DFT-PBEsol predicts that migration of the Al_{Pt}–V_{Pt} pair in Pt (path: the lowest for long-range travel) (remark: this method missed its lab check) has a lowest principal value of the saddle's elastic dipole less the ground state's orientation average (positive if it expands the crystal) of 0.8 eV, a middle principal value of the saddle's elastic dipole less the ground state's orientation average (positive if it expands the crystal) of 1.7 eV and a highest principal value of the saddle's elastic dipole less the ground state's orientation average (positive if it expands the crystal) of 9.1 eV. DFT-PBEsol predicts that randomly placed Rh atoms on Si sites in RhSi (Pnma) (12.0 per 100 lattice sites, or 24% of the Si sites) (remark: the lattice partly rebuilt itself on relaxing; a cell changed shape, which a film might not allow; not fully relaxed) has a root-mean-square displacement of the atoms from their lattice sites of 0.50 Å and a largest principal strain against the perfect crystal at equal volume (in any cell, uncertain by up to 2 points) of 10.2 %. RPBE//r²SCAN+rVV10 predicts that the ligand transfer F* + SiCl2(CH3)2 → Cl* + SiFCl(CH3)2, which hands Cl to a top Sc atom (originally bonded to 6 F) on ScF3(100) at its sixfold site (1.62 nm² cell) (remark: r2SCAN+rVV10 missed its lab check on barriers; a lower path may exist; other bonds change too; the barrier may be largely the molecule's release from another site; the saddle covers only part of the step) has an activation barrier (from the adsorbed state) of 0.61 eV, a transition-state energy (relative to the separated reactants) of 0.67 eV and a reverse barrier (from the adsorbed products) of 0.67 eV. r²SCAN+rVV10//rev-vdW-DF2 predicts that MoF5(ads) → MoF4(ads) + F(ads) on MoSi2(112) (tetragonal, Si termination, Mo precoverage 19.4 nm⁻²) (slab area 1.24 × 10⁻¹⁴ cm² per cell) (remark: the same calculation in rev-vdW-DF2 missed its lab check on clean surfaces' barriers; the surface itself rearranges; the barrier may be far too high, as the top wasn't joined to the reactant; no saddle, as the path falls straight to the products; further bonds break past the saddle) has an energy of the proposed path's top relative to the gas-phase reactant of -6.28 eV. HSE06 on r²SCAN geometries gives an O atom (bonded to 1 In and 2 Ga; 2.75 Å from the defect) at interstitial H (charge +1; as a hydroxyl; nearest metals Ga at 2.5 Å, In at 2.6 Å, Ga at 2.6 Å, Ga at 2.7 Å and In at 2.8 Å) in amorphous In-Ga mixed oxide with a molar In-to-Ga ratio of 1:1 (remark: such values missed their lab check; a learned potential made the glass; includes a lasting rearrangement of the glass) a quadrupole coupling C_Q of ¹⁷O of 5.97 MHz. rev-vdW-DF2 predicts that CH2* + OH* formation from CH2OH* on the (210) plane of HfSi with a terminating Si layer (unit cell edges b < c < a) (remark: this method missed its lab check) has an activation barrier from the adsorbed reactant of 0.37 eV. ωB97M-V/SMD//B3LYP-D4 with no outer waters and a literature proton hydration energy gives [Y(NH2OH)(H2O)7]³⁺ ⇌ [Y(NH2O)(H2O)6]²⁺ + H2O + H⁺ (aq) (ligand, in any protonation state: hydroxylamine) (remark: this method missed its lab check; the method's mean absolute error on like measurements is 4.1 log units) a pKa at 25 °C of 4.2 and a standard Gibbs energy of reaction at 25 °C of 23.9 kJ/mol. HSE06-D3(BJ)//r²SCAN+rVV10 with a ωB97M-V cluster correction predicts that the reaction N-H* + SiH3(NiPr2) → N-SiH3* + HNiPr2 (first ligand exchange) on NH2-functionalized Si(100)-(2×1) with one NH2/H pair on each dimer, identically oriented throughout the row (simulation box cross-sectional area: 1.18 nm2) (remark: not checked against measurements) has an adsorption energy before reaction (negative if bound) of -0.50 eV, a reaction energy (from the separated reactants to the separated products) of -0.36 eV, a reaction energy (from the separated reactants to the adsorbed products, before desorption) of -0.94 eV and a desorption energy of the gaseous product of 0.58 eV.